Computed values

Ba₂V₂Te₂O₁₁ [No. 11], geometry optimized with r2SCAN by G0W0 from r2SCAN → computed least direct gap 5.19 eV
Cu₂ZnSiS₄ (010) (Pmn2₁)/PbS (111) (Fm3̄m) heterojunction by r2SCAN+rVV10 with HSE06 band edges (remark: this method missed its lab check) → conduction offset (film less substrate) 0.72 eV
GdRu₂ [No. 194] by DFT-r2SCAN → universal anisotropy index 0.04
Rb₂MoO₂F₄ [No. 40], Va_O center by DFT-HSE06 (remark: further charges may be stable) → transition level above valence band (+1/0) 4.16 eV, transition level below conduction band (+1/0) 0.96 eV
Ba₂MgF₆ [No. 139], conduction-band electrons by HSE06 with spin–orbit coupling → Seebeck coefficient at 900 K (doping 1e+18 per cm³) -605 μV/K, Seebeck coefficient at 900 K (doping 1e+19 per cm³) -408 μV/K, Seebeck coefficient at 900 K (doping 1e+20 per cm³) -222 μV/K, Seebeck coefficient at 900 K (doping 1e+21 per cm³) -83 μV/K
Li₇TaO₆ [No. 146] by DFT-r2SCAN → rms displacement along one axis at 0 K (Li) 0.080 Å, rms displacement along one axis at 0 K (Ta) 0.028 Å, rms displacement along one axis at 0 K (O) 0.055 Å
Cs2IrBrCl5 [I4mm], 193Ir Mössbauer spectrum by r2SCAN+rVV10 → quadrupole splitting (Ir) 5.46 mm/s, field gradient Vzz (Ir) 34.5 ×10²¹ V/m², field gradient's asymmetry (Ir) 0.40
Mn₂FeSi [No. 139] by r2SCAN with spin–orbit coupling → orbital moments (spins along c, Fe) 0.024 μB, orbital moments (spins along c, Si) 0.002 μB, orbital moments (spins along a, Fe) 0.030 μB, orbital moments (spins along a, Si) 0.000 μB
ZnInRhO₄ [No. 74] by GW (G0W0 from r2SCAN) → computed least direct gap 2.49 eV, quasiparticle weight at valence top 0.74, quasiparticle weight at conduction bottom 0.78, computed band gap with spin-orbit coupling 2.51 eV, computed least direct gap with spin-orbit coupling 2.51 eV
FePt₃ [No. 47] by r2SCAN with spin–orbit coupling → magnetic anisotropy constant 0.20 MJ/m³, magnetic anisotropy energy 0.073 meV per magnetic atom; vs expt.: FePt3 (chemically disordered, Fm-3m): magnetic anisotropy constant 0.006 MJ/m³ (film, uniaxial Ku, disordered by ion irradiation)
BaAu₂Br₈ [No. 97] by r2SCAN+rVV10 → field gradient Vzz (Au) -0.98 ×10²¹ V/m², field gradient's asymmetry (Au) 0.82
CdS (112̄0) (P6₃mc) on top of SiO₂ (110) (I4̄2d) by r2SCAN+rVV10 → work of separation 0.22 J/m², shortest distance across 2.53 Å, interface dipole 0.55 eV
Zr₃Fe₂Ir [No. 123] by r2SCAN with spin–orbit coupling → orbital moments (spins along c, Fe) 0.038 μB, orbital moments (spins along c, Ir) 0.007 μB, orbital moments (spins along a, Fe) 0.036 μB, orbital moments (spins along a, Ir) 0.027 μB
Ba₁₀Bi₃Sb₃ [No. 189] by r2SCAN+rVV10 → electron density of states mass 1.1 m_e, effective density of conduction states at 300 K 2.8e+19 per cm³, distance to the next conduction band of its spin 0.00 eV, hole mass 2.7 m_e, hole density of states mass 4.8 m_e, effective density of valence states at 300 K 2.6e+20 per cm³
CuAlSeS [I212121] by DFT-r2SCAN → powder d 2.03 pm/V, largest d with pump and harmonic polarised alike 2.78 pm/V, Miller ratio 0.012 pm/V
CaYAuSe₃ [No. 11], Va_Se center, 2e site (0.68, 0.25, 0.47) by DFT-HSE06 (remark: further charges may be stable) → transition level above valence band (+2/0) 0.05 eV, transition level below conduction band (+2/0) 0.41 eV
weberite Na₂CuGaF₇, Va_Cu⁰ center, 4b position, fractional coordinates (0, 0.5, 0), copper-rich conditions by DFT-r2SCAN → unrelaxed formation energy 5.20 eV
Bi₂Se₃/phosphorene bilayer by r2SCAN+rVV10 with HSE06 band edges (remark: unreliable, as it has next to no gap) → electron barrier from the lower sheet into the upper -1.619 eV
AuInSe₂ [No. 121] by r2SCAN+rVV10 → field gradient Vzz (Au) -48.4 ×10²¹ V/m², field gradient's asymmetry (Au) 0.51, quadrupole coupling size (Au) 640 MHz, highest NQR line (Au) 333 MHz
V₅Ru₄Rh [No. 123] by r2SCAN with spin–orbit coupling → magnetic anisotropy constant -0.076 MJ/m³, magnetic anisotropy energy -0.013 meV per magnetic atom
TlAgTe [Pnma], interstitial H by DFT-HSE06 → transition level above valence band (+1/-1) 0.78 eV, transition level below conduction band (+1/-1) 0.31 eV
Ag₂ZnSnTeS₃ [No. 8] by r2SCAN+rVV10 → rms displacement at 298 K (Sn, a) 0.113 Å, rms displacement at 298 K (Sn, b) 0.112 Å, rms displacement at 298 K (Sn, c) 0.114 Å, rms displacement at 298 K (Te, a) 0.120 Å, rms displacement at 298 K (Te, b) 0.145 Å, rms displacement at 298 K (Te, c) 0.121 Å
Gd₂BiO₂ (001) (I4/mmm)/Bi₂SiO₅ (100) (Cmc2₁) interface by r2SCAN+rVV10 with HSE06 band edges (remark: this method failed a lab check: a barrier's change between two metals on one substrate; 4f levels left out) → electron barrier 0.75 eV
CoFeCr₄S₈ [No. 216] by DFT-r2SCAN → mean Bader basin volume (Co) 13.2 Å³, mean Bader basin volume (Fe) 13.1 Å³, mean Bader basin volume (Cr) 9.6 Å³, mean Bader basin volume (S) 22.6 Å³
Ti₂Mn₃Si [No. 194] by DFT-r2SCAN → energy above hull 21 meV/atom
tristrontium tungstate [No. 14], Va_O center by DD-RSH-CAM (remark: further charges may be stable; From another starting structure this defect rearranged the whole cell, so a lower form exists, its energies are upper limits, and its levels may be wrong) → transition level below conduction band (+1/0) 1.26 eV
Sr₃LaV₂O₈ [No. 38] by r2SCAN+U shifted to the HSE06 gap → refractive index at 589 nm 1.44
Li₂ScNpTe₄ [No. 10] by r2SCAN+rVV10 → energy above hull 33 meV/atom
Cr2Ni5Rh5 [C2/m] by r2SCAN with spin–orbit coupling → orbital moments (spins along b, Cr) 0.008 μB, orbital moments (spins along [1 0 0.68], Cr) 0.012 μB
Hf₃ZrO₈ [No. 121], Nb_Hf center, under growth conditions most conducive to the defect, on the 2a site at (0, 0, 0) by r2SCAN with HSE06 band edges → formation energy with Fermi level at valence band top (charge +1) -3.83 eV, formation energy with Fermi level at valence band top (charge 0) 0.40 eV, formation energy with Fermi level at valence band top (charge -1) 5.01 eV
La₂MgNiO₆ [No. 148], Cr_Ni center by r2SCAN with HSE06 band edges → transition level below conduction band (0/-1) 0.35 eV
MgZr₄Co₂In₄ [No. 10] by DFT-r2SCAN → field gradient Vzz (Mg) -2.80 ×10²¹ V/m², field gradient's asymmetry (Mg) 0.41, quadrupole coupling size (Mg) 13.5 MHz, highest NQR line (Mg) 3.92 MHz, field gradient Vzz (Co) 7.64 ×10²¹ V/m², field gradient's asymmetry (Co) 0.51